Calculated properties

KF (Fm-3m) by PBEsol (remark: doubtful) => direction-averaged hole mass m<sub>h</sub> (harmonic mean) 2.660 m_0
ordered In<sub>0.25</sub>Ga<sub>0.75</sub>Se<sub>0.625</sub>S<sub>0.375</sub> (P3m1), -0.8% [11-20] uniaxial strain by PBE+D3(BJ) => direction-averaged hole mass m<sub>h</sub> (harmonic mean) 0.277 m_0, energy difference ΔE with respect to the unstrained lattice 0.432 meV per atom, uniaxial stress σ (positive in tension) -0.660 GPa